gas-phase reaction Zr(MeCp)2Me(OMe) + NH3 → Zr(MeCp)2(NH2)(OMe) + CH4 by PBE0-D3(BJ) (remark: not checked against measurements) → enthalpy of reaction at 298 K -85.0 kJ mol⁻¹, reaction entropy ΔS$_{r}$ (298 K, 1 bar) -11 J/(mol K)
amorphous InGaZnO4 (cooled at 3 K/ps), Ga atom (neighbours O at 1.83, 1.87, 1.88 and 1.91 Å; nearest metal Zn at 2.98 Å; 4.57 Å from the defect) at an O vacancy (charge +1; the missing O was bonded to 2 Ga and 2 Zn; nearest metals Ga at 1.8 Å, Zn at 2.0 Å, Zn at 2.3 Å, Ga at 2.4 Å and Ga at 3.6 Å) by DFT (r2SCAN) (remark: a learned potential made the glass; this form is never the stable one in HSE06) → local s spin magnetization inside the PAW sphere 0.003 electrons, p-electron spin moment of the atom within its PAW sphere 0.003 electrons, d contribution to the atomic spin moment inside the PAW sphere 0.001 electrons
zinc interstitial in methylated silica glass (SiCOH) with two methyls per three silicon atoms, charge state 0, averaged over cells by PBEsol on r2SCAN geometries (remark: not checked against measurements; the glass is a bond-switching model; a lower path may be missing) → barrier to diffuse 10 Å from its lowest-energy site 0.94 eV
gaseous SnF4(NH3)⁻, doublet, anion of: amminetetrafluorotin by ωB97X-D3(BJ) → maximum F-Sn-N angle 167 degrees